Simulation summary

According to DFT-PBE, CdZnSn2O6 in R3 (+1% biaxial strain in the (0001) plane, other dimensions held) has a calculated energy gap of 0.95 eV.
According to DFT (LDA), Ca2TaHfO6 in P4/mmm (2.5 GPa) has a unit cell dimension a of 5.625 angstrom, a length of lattice vector c of 3.978 angstrom, a crystallographic density D_x of 7.066 g/cm³, a mean nearest-neighbour distance of 2.141 angstrom and a mean bond length between the Hf site and its 6 nearest neighbours of 2.006 angstrom.
According to DFT (r2SCAN), Rb6TiCrO7 in Pc has a magnetization M of 0.13 μB/atom.
At the HSE06@PBE level, α-Zn3P2 in P42/nmc shows a calculated energy gap of 1.02 eV. In the lab, it shows a band gap of 1.5 eV.
According to GLLB-SC, a 2D slab of ZnBi2Te4 (in-plane ε_xx = ε_yy = +3.6%) has a calculated minimum direct band gap of 1.498 eV.
According to mBJ, LuAl3O6 in R3 (+2.25% biaxial strain in the (11-20) plane) (remark: doubtful) has a hole eff. mass (directional harmonic avg.) of 3.594 m0.
At the DFT-PBEsol level, TaWN2 in P4/mmm shows an E_f of -0.49 eV/atom.
At the PBE+U level, MgNi4O5 in P4/mmm shows a largest local spin magnetic moment μ_spin of 1.790 Bohr magnetons.